Simulation summary

crystal; symmetry; system; theory; remark; result
gaseous Ti(OtBu)3; -; name: tris(tert-butoxo)titanium; ωB97X-D3(BJ); -; "minimum Ti–O distance between central atom and ligand 1.791 Å; longest centre–ligand distance r_max(Ti–O) 1.805 Å; smallest angle between two Ti–O bonds at the same Ti atom 120 deg; largest angle subtended at Ti by two O atoms 121 deg"
gaseous Ti(OMe)3(OEt); -; -; PBE0-D3(BJ); -; "shortest Ti-O distance, centre to ligand 1.785 Å; largest Ti-O separation between central Ti and a ligand O 1.793 Å; intrinsic atomic orbital charge on the central Ti 1.50 e; atoms-in-molecules (AIM) charge of the central Ti atom 2.32 e"
SrTiO3 (strontium titanium oxide); No. 221; cubic perovskite phase, pure shear stress on the (110) plane in the [1-10] direction; r²SCAN; in r2SCAN the structure is unstable, or nearly so, even before it's strained; "shortest Ti–O bond length at peak stress among bonds present in the unstrained crystal 1.8 Å; longest Ti-O distance at maximum stress among pairs that are neighbours in the undeformed lattice 2.39 Å; shortest Sr–O bond length at peak stress among bonds present in the unstrained crystal 2.63 Å; longest Sr-O distance at maximum stress among pairs that are neighbours in the undeformed lattice 3.13 Å"